Simulation summary

| compound | space group | system | method | remark | highest zone-center phonon [cm⁻¹] |
|---|---|---|---|---|---|
| Mn2MoN | P-6m2, No. 187 | - | SevenNet-0 (machine-learned potential) | without LO-TO splitting | 416 |
| LaGa2 | P6/mmm | +1% uniaxial strain along [1-100] | GGA-PBEsol | without LO-TO splitting | 244 |
| Al3As7Ga4 | P1, No. 1 | - | GFN1-xTB (tight binding) | without LO-TO splitting | 334 |
| Al2C2Ta | Immm, No. 71 | - | GGA-PBEsol | without LO-TO splitting | 685 |
| LiPdPt4Sb | P4/mmm, No. 123 | - | PET-MAD-S 1.6 (machine-learned potential) | without LO-TO splitting | 373 |
| MnPt5Zn4 | P4/mmm | - | rVV10 | without LO-TO splitting | 237 |
| AlNiPb | F-43m, No. 216 | - | WC | without LO-TO splitting | 221 |
| Al2NP | Pmn21 | - | GGA-PBEsol | without LO-TO splitting | 621 |